crystal; space group; system; functional; remark; result
CuMoTiZr; F-43m; substitutional Ta on the Ti site, 1/8 substitution; DFT-HSE06; -; density of states within about 0.4 eV of the Fermi level 0.623 states/eV per atom
moncheite (PtTe2); -; substitutional Sn on the Te site, 8.33% Sn substitution; DFT-HSE06; -; density of states within about 0.4 eV of the Fermi level 0.232 states/eV per atom
Ba3Ta2O7; I4/mmm; -; DFT-PBEsol; -; "density of states within about 0.4 eV of the Fermi level 0.235 states/eV per atom; shear modulus (Hill average) 72.30 GPa; Young's modulus (Hill average) 187.2 GPa; elastic constant C11 321.9 GPa; elastic constant C12 79.97 GPa; elastic constant C13 79.27 GPa"
Pd3Zr2Te10; P-1; -; r²SCAN+D3(BJ); doubtful: the average over energy may be far from the value at the Fermi level itself, and can even change the other way; density of states within about 0.4 eV of the Fermi level 0.450 states/eV per atom
Zn4Pt4Sr3; I-42m; neutral Pt self-interstitial, 33 atoms/cell; HSEsol; -; density of states within about 0.4 eV of the Fermi level 0.282 states/eV per atom
Co5Ni2Ge4; P3m1; neutral Ge-on-Co antisite (next to 1 Co, 6 Ge and 4 Ni), 33-atom cell; DFT-r2SCAN; -; "density of states within about 0.4 eV of the Fermi level 0.626 states/eV per atom; spin polarisation near the Fermi level -31.59 %; net spin moment of the cell 14.07 μB; largest spin moment on one atom 1.888 μB"
PdIrLa2; P4/mmm; -; DFT-r2SCAN; -; density of states within about 0.4 eV of the Fermi level 0.558 states/eV per atom
TaW3S3Se5; P1; -; optB86b-vdW; -; density of states within about 0.4 eV of the Fermi level 0.305 states/eV per atom
Pt2YLa2; P4/mbm; -; r²SCAN+SOC; -; density of states within about 0.4 eV of the Fermi level 0.887 states/eV per atom
Sn4Ag11Ni; Pmm2; substitutional Bi on the Sn site (site 1 of 4), 1/8 substitution; DFT-PBEsol; -; density of states within about 0.4 eV of the Fermi level 0.327 states/eV per atom
Al6NiTi; C2; -; DFT (LDA); -; density of states within about 0.4 eV of the Fermi level 0.417 states/eV per atom
MgPd7Te2; Fmmm; S substituting for Te, 1 in 6; GAM; -; density of states within about 0.4 eV of the Fermi level 0.498 states/eV per atom
Au4Ti; C2/m; substitutional Ge on the Au site, 1/24 substitution; DFT-HSE06; -; density of states within about 0.4 eV of the Fermi level 0.400 states/eV per atom
GaCuNiSr; R3m; substitutional Ba on the Sr site, 1/8 substitution; DFT-r2SCAN; -; density of states within about 0.4 eV of the Fermi level 0.516 states/eV per atom
Pd5ScTe; P4/mmm; -; AM05; -; density of states within about 0.4 eV of the Fermi level 0.385 states/eV per atom
Ge2SbS3; P-1; neutral Sb vacancy, 36-atom cell; BEEF-vdW; -; density of states within about 0.4 eV of the Fermi level 0.209 states/eV per atom
AuV8Ta3; P3m1; neutral vacant Ta site (next to 1 Au, 3 Ta and 12 V), 36 atoms/cell; optB86b-vdW; -; density of states within about 0.4 eV of the Fermi level 1.122 states/eV per atom
Mo2HfN3; P6322; neutral O interstitial, 36 atoms/cell; DFT-PBEsol; -; density of states within about 0.4 eV of the Fermi level 0.353 states/eV per atom
Ni2Cu4SnSb7; Pm; -; DFT-r2SCAN; -; density of states within about 0.4 eV of the Fermi level 0.411 states/eV per atom
Ag5Al3; P-4m2; neutral B interstitial, 32-atom cell; DFT-PBEsol; -; density of states within about 0.4 eV of the Fermi level 0.291 states/eV per atom
RuScC2; P4/nmm; -; DFT-r2SCAN; -; density of states within about 0.4 eV of the Fermi level 0.477 states/eV per atom
ZrRu2SiGe; I4mm; -; DFT-r2SCAN; -; "density of states within about 0.4 eV of the Fermi level 0.404 states/eV per atom; shear modulus (Hill average) 76.76 GPa; Young's modulus (Hill average) 203.0 GPa; energy of mixing from ZrRu2Si2 and ZrRu2Ge2 in the I4/mmm structure -6.835 meV/atom; Poisson's ratio (Hill average) 0.322; longitudinal speed of sound in a polycrystal 5.990 km/s"
Ti6HfSiC4; P-6m2; substitutional Zr on the Ti site (site 2 of 3), 1/24 substitution; SCAN+rVV10; -; density of states within about 0.4 eV of the Fermi level 0.433 states/eV per atom
Hf4GeSi; P4/mcc; substitutional vanadium on the Hf site, 1/16 substitution; DFT-r2SCAN; -; density of states within about 0.4 eV of the Fermi level 0.407 states/eV per atom
ZnNi9Ti2; P4/mmm; neutral Ti on the Zn site, 48 atoms/cell; mTASK; -; "density of states within about 0.4 eV of the Fermi level 0.507 states/eV per atom; spin polarisation near the Fermi level -39.06 %; net spin moment of the cell 3.38 μB; largest spin moment on one atom 0.491 μB"
Ir3TaSi2; P4/mmm; -; r²SCAN+D3(BJ); -; density of states within about 0.4 eV of the Fermi level 0.428 states/eV per atom
InPd3; P63/mmc; neutral In on the Pd site, 24 atoms/cell; MS-B86bl; -; density of states within about 0.4 eV of the Fermi level 0.495 states/eV per atom
Al5CoNb; P4/mmm; substitutional Fe on the Co site, 1/4 substitution; optB88-vdW; -; density of states within about 0.4 eV of the Fermi level 0.493 states/eV per atom
MnCu3La2Ge4; P-4m2; neutral vacant La site, 30 atoms/cell; DFT-PBEsol; -; "density of states within about 0.4 eV of the Fermi level 0.459 states/eV per atom; spin polarisation near the Fermi level 4.19 %; net spin moment of the cell 10.16 μB; largest spin moment on one atom 3.271 μB"
L10 FeNi; P4/mmm; substitutional Sn on the Ni site, 25% Sn substitution; vdW-DF-C09; -; "density of states within about 0.4 eV of the Fermi level 0.873 states/eV per atom; spin polarisation near the Fermi level -46.53 %; net spin moment of the cell 11.46 μB; largest spin moment on one atom 2.516 μB"
Ga2IrTi5; I4/mmm; neutral Ir on the Ga site, 32 atoms/cell; MGGAC; -; density of states within about 0.4 eV of the Fermi level 0.806 states/eV per atom
SnNi6Pt; P-6m2; neutral O interstitial, 24 atoms/cell; DFT-PBEsol; -; "density of states within about 0.4 eV of the Fermi level 1.395 states/eV per atom; net spin moment of the cell 0.000 μB; largest spin moment on one atom 0.000 μB; spin polarisation near the Fermi level -10.07 %"